the aqueous reaction HF + Y(OH)2(OHf(OH)3)(H2O) → HfF(OH)3 + Y(OH)3(H2O), undissociated molecules at 1 mol/L in pure water, no explicit solvent by PBE0-D3(BJ)/SMD//B3LYP-D4 (remark: checked against only a few measurements; the continuum hydrates HF too weakly) => Gibbs energy of reaction at 25 °C -38.6 kJ/mol
solution-phase reaction HCl + Y(OH)2(OY(OH)2(H2O))(H2O) → YCl(OH)2(H2O) + Y(OH)3(H2O) (H2O solvent), 1 mol dm⁻³ in pure water, undissociated forms, no explicit solvent by ωB97M-V/C-PCM//B3LYP-D4 (remark: checked against only a few measurements) => Gibbs energy of reaction at 25 °C -34.1 kJ/mol
H2O + Si(OSiH3)4 → SiH3(OH) + Si(OH)(OSiH3)3 (in water), 1 mol dm⁻³ in pure water, undissociated forms, no explicit solvent by ωB97M-V/SMD//B3LYP-D4 (remark: checked against only a few measurements) => Gibbs energy of reaction at 25 °C 7.6 kJ/mol, electronic energy of reaction 19.2 kJ/mol
aqueous reaction HF + [Si(OH)3(OAl(OH)3)]⁻ → SiF(OH)3 + [Al(OH)4]⁻, 1 mol dm⁻³ in pure water, undissociated forms, no explicit solvent by DLPNO-CCSD(T)/CBS//B3LYP-D4 plus ωB97M-V/SMD solvation (remark: checked against only a few measurements; the continuum hydrates HF too weakly; continuum solvation is poor at so high a charge) => Gibbs energy of reaction at 25 °C -10.2 kJ/mol
the aqueous reaction HF + SiH(OH)(SiH3)(OSiH3) → SiF(OH)(SiH3)(OSiH3) + H2, undissociated molecules at 1 mol/L in pure water, no explicit solvent by ωB97M-V/SMD//B3LYP-D4 (remark: checked against only a few measurements; the continuum hydrates HF too weakly) => Gibbs energy of reaction at 25 °C -127.2 kJ/mol, electronic energy of reaction -122.3 kJ/mol
the aqueous reaction H2O2 + SiH(OH)2(SiH3) → H2O + Si(OH)3(SiH3), undissociated molecules at 1 mol/L in pure water, no explicit solvent by PBE0-D3(BJ)/SMD//B3LYP-D4 (remark: checked against only a few measurements) => Gibbs energy of reaction at 25 °C -442.6 kJ/mol
SiH(OH)(CH3)(SiH3) + H2O2 → Si(OH)2(CH3)(SiH3) + H2O (in water), 1 mol dm⁻³ in pure water, undissociated forms, no explicit solvent by ωB97M-V/C-PCM//B3LYP-D4 (remark: checked against only a few measurements) => Gibbs energy of reaction at 25 °C -438.8 kJ/mol
aqueous reaction H3PO4 + H6O10Si6 (SMILES O[Si]12O[SiH]3O[SiH]4O[SiH](O3)O[SiH](O[SiH](O4)O1)O2) → H9O14PSi6 (SMILES O=P(O)(O)O[Si]1(O)O[SiH]2O[SiH]3O[SiH](O)O[SiH](O3)O[SiH](O2)O1), 1 mol dm⁻³ in pure water, undissociated forms, no explicit solvent by PBE0-D3(BJ)/SMD//B3LYP-D4 (remark: checked against only a few measurements) => Gibbs energy of reaction at 25 °C 17.5 kJ/mol
process NH3 + Sn(OH)2(CH3)(OSn(OH)2(CH3)) → Sn(OH)2(CH3)(NH2) + Sn(OH)3(CH3) in the aqueous phase, 1 mol dm⁻³ in pure water, undissociated forms, no explicit solvent by ωB97M-V/C-PCM//B3LYP-D4 (remark: checked against only a few measurements) => Gibbs energy of reaction at 25 °C 25.6 kJ/mol
the aqueous reaction HF + Si(OH)3(OSiF2(OSi(OH)3)) → Si(OH)4 + Si(OH)3(OSiF3), undissociated molecules at 1 mol/L in pure water, no explicit solvent by ωB97M-V/C-PCM//B3LYP-D4 (remark: checked against only a few measurements) => Gibbs energy of reaction at 25 °C -12.8 kJ/mol
S(O)2(OH)(OOH) + Si2H6 → H2SO4 + SiH3(OSiH3) (in water), 1 mol dm⁻³ in pure water, undissociated forms, no explicit solvent by ωB97M-V/SMD//B3LYP-D4 (remark: checked against only a few measurements) => Gibbs energy of reaction at 25 °C -524.9 kJ/mol, electronic energy of reaction -529.1 kJ/mol
solution-phase reaction H3PO4 + Si(OH)2(NHSiH3)(CH2SiH3) → SiH3(NH2) + Si(OH)2(CH2SiH3)(OP(O)(OH)2) with water as the solvent, 1 mol dm⁻³ in pure water, undissociated forms, no explicit solvent by ωB97M-V/SMD//B3LYP-D4 (remark: checked against only a few measurements) => Gibbs energy of reaction at 25 °C -37.0 kJ/mol, electronic energy of reaction -41.0 kJ/mol